Computed values

With DFT (LDA), we obtain for Cd substituting for Pd (13-fold site) in Pd6Al5 (space group C2/m) (1 in 18) (remark: doubtful: it includes the strain energy of another functional's geometry) a ΔE_sub of 0.8 eV. With r2SCAN+D3(BJ), we obtain for O substituting for F in K2PdF4 (space group P4/mmm) (1 in 16) a ΔE_sub of 2.8 eV. Calculations on an iron-on-iridium substitution (site 2 of 2) in tetragonal Ir3Ru (space group I4/mmm) (site fraction 1/24) with rVV10 (remark: doubtful: it includes the strain energy of another functional's geometry) yield a ΔE_sub of -0.1 eV. Calculations on a mercury-on-zinc substitution in monoclinic ordered Mg0.75Zn0.25Pt (space group C2/m) (site fraction 1/4) with DFT-r2SCAN yield a ΔE_sub of 1.3 eV. With DFT-r2SCAN, we obtain for Fe substituting for Ru in TaRuCoZn (space group F-43m) (1 in 8) a ΔE_sub of 1.1 eV. Calculations on a silver-on-palladium substitution in tetragonal Ni2PdSn (space group P4/mmm) (site fraction 1/8) with DFT-r2SCAN yield a ΔE_sub of 1.0 eV. Calculations on a zinc-on-silver substitution in rhombohedral silver fulminate (AgCNO) (site fraction 1/6) with DFT-r2SCAN yield a ΔE_sub of 0.6 eV. Calculations on Ni substituting for Fe in NbFeB4 (space group P6/mmm) (1 in 4) with DFT (LDA) (remark: doubtful: it includes the strain energy of another functional's geometry) yield a ΔE_sub of 0.6 eV.